Bi3ClO4 [C2/c, no. 15] was studied in r2SCAN, where its dE_g/dP equals -53.7 meV/GPa, its theoretical change in band gap per unit volumetric strain equals 2.12 eV, its theoretical derivative of the smallest direct gap with respect to ln V equals 1.76 eV and its bulk modulus equals 39.4 GPa.
Cu2O2Tl [Imma, no. 74] was studied in r2SCAN, where its dE_g/dP equals 7.8 meV/GPa, its theoretical change in band gap per unit volumetric strain equals -0.47 eV, its theoretical derivative of the smallest direct gap with respect to ln V equals -1.21 eV, its volume scaling exponent of the magnetic moment equals -0.03 and its bulk modulus equals 59.7 GPa.
Within r2SCAN+rVV10, C5H9N2O8Sm [C2221, no. 20] (remark: 4f levels left out) is found to have a dE_g/dP of -21.0 meV/GPa, a theoretical change in band gap per unit volumetric strain of 0.74 eV, a theoretical derivative of the smallest direct gap with respect to ln V of 0.27 eV and a bulk modulus of 35.0 GPa.
Ag2MgSnS4 [P-42m] was studied in r2SCAN, where its dE_g/dP equals 20.9 meV/GPa, its theoretical change in band gap per unit volumetric strain equals -1.20 eV, its theoretical derivative of the smallest direct gap with respect to ln V equals -1.20 eV and its bulk modulus equals 57.4 GPa.